DFT results

Within HISS, a V_O + NH complex near the a-Al2O3/a-InGaZnO4 interface (d_int = 0.2 Å (in a-InGaZnO4, from interface #1)) (remark: one site in one model; a metastable level in HSE06; the glass itself may hold the carrier; includes a wider rearrangement of the stack; the same calculation in HSE06 missed its lab check) is found to have an E_t − E_v (+2/+1), a-InGaZnO4 of 2.57 eV.
Within HISS, O vacancy with added N near the amorphous SiO2/amorphous InGaZnO4 interface (d_int = 3.3 Å (in a-InGaZnO4, from interface #1)) (remark: one site in one model; a metastable level in HSE06; the same calculation in HSE06 missed its lab check) is found to have an E_t − E_v (0/-1), a-InGaZnO4 of 2.29 eV.
Within r2SCAN, O vacancy with 2 added H atoms near the amorphous HfO2/amorphous InGaZnO4 interface (d_int = 0.8 Å (in a-InGaZnO4, from interface #1)) (remark: one site in one model; one charge is only metastable; the glass itself may hold the carrier; the passivant doesn't stay bonded at the defect; includes a wider rearrangement of the stack; the same calculation in HSE06 missed its lab check) is found to have an E_t − E_v (+4/+2), a-InGaZnO4 of 2.05 eV.